rev-vdW-DF2 gives the reaction TaNF2* → TaF2* + N* on N-terminated ε-TaN(10-11) (remark: this method puts whole depositions too far uphill) a reaction energy for separately adsorbed reactants and products of 1.01 eV. HISS predicts that interstitial O in amorphous In2O3 (mean over sites) (remark: a learned potential made the glass; not checked against measurements, and a related check on crystals missed) has a (0/2-) transition level below the conduction band of 0.91 eV and a (0/2-) transition level above the valence band of 1.99 eV. r²SCAN-D4//ωB97X-D3(BJ) gives the gas-phase electron-impact dissociative ionization e + GeHF₂Cl → GeF₂Cl⁺ + H + 2e (remark: not checked against measurements) a thermodynamic threshold (T = 0 K) of 12.86 eV. DFT-LDA predicts that polar o-phase ZrO₂ (Pca2_1) doped with Y on 6.25% of cation sites, with 1.56% of the O sites vacant for charge compensation and a further 3.12% vacant uncompensated (σ = 0, single SQS configuration, Zr₃₀Y₂O₆₁) (remark: not checked against measurements) has a BH of 211 GPa and a Hill average of the shear modulus, μH of 97 GPa. r²SCAN+rVV10 predicts that PH₃ precursor or reactant on an unpassivated monoclinic HfO₂(1̄11) surface (molecular adsorption, coverage 0.76 nm⁻²) has a deformation energy of the surface of 0.09 eV, a deformation energy of the adsorbate of 0.06 eV, an interaction energy between the distorted adsorbate and distorted surface of -0.92 eV, a nonlocal dispersion contribution to the adsorption energy of -0.18 eV, a change in zero-point vibrational energy on adsorption of 0.07 eV and an ω_max of the adsorbate (harmonic) of 2467 1/cm. ωB97M-V without VV10//ωB97X-D3(BJ) predicts that gaseous GaHMeCl (name: chlorohydrido(methyl)gallium) has a dipole moment of 2.60 D. LAK on r²SCAN geometries gives an O atom (bonded to 3 In and 1 Zn; 2.77 Å from the defect) at interstitial H (charge -1; as H on metal; nearest metals In at 1.9 Å, In at 1.9 Å, Zn at 3.5 Å, Zn at 3.5 Å and In at 3.6 Å) in amorphous oxide with a metal composition of In:Ga:Zn = 4:2:3 (remark: such values missed their lab check; a learned potential made the glass; usually not the lowest form at this charge; includes a lasting rearrangement of the glass) a ¹⁷O quadrupole coupling constant (C_Q) of 3.89 MHz. r²SCAN on HSE06 geometries gives oxygen-site fluorine paired with an oxygen-site vacancy in quartz (SiO₂) [No. 154] (charge 0, spin 1/2, about C1 symmetry, nucleus: Si with 2 O at 1.65 Å and 1 Si at 2.40 Å, part of the defect and with the most spin) a net spin within the atom's Voronoi cell of 0.597 electrons.